Computed values

* LiYbTe2 in Fd-3m: TASK electron effective mass m* 0.37 m_e
* CdI2-type SiS2 in P-3m1, shear strain of +6.75% between the [0001] and [11-20] directions: r2SCAN+D3(BJ) electron effective mass m* 0.40 m_e
* Si in C2/m, +3.6% biaxial strain in the (010) plane, other dimensions held: LDA electron effective mass m* 0.27 m_e; vs expt.: unstrained Si (phase not stated): electron mass = 0.19 m_e (light electrons (smaller of two masses))
* Pb3Ge5Se2Te6 in Cm: GGA-PBEsol (remark: doubtful: the gap is so narrow that the bands may be inverted) electron effective mass m* 0.25 m_e
* InAl3BAs5 in Cm: r²SCAN electron effective mass m* 0.39 m_e
* C12H16CdN2S8 in C2/m: HSE06+D3(BJ) electron effective mass m* 1.53 m_e
* TeI4 in I41/amd, -1.2% biaxial strain in the (001) plane: r2SCAN+D3(BJ) electron effective mass m* 1.05 m_e
* K6ZnCdH10 in I-42m, (001) in-plane biaxial strain of -2%: r²SCAN electron effective mass m* 0.60 m_e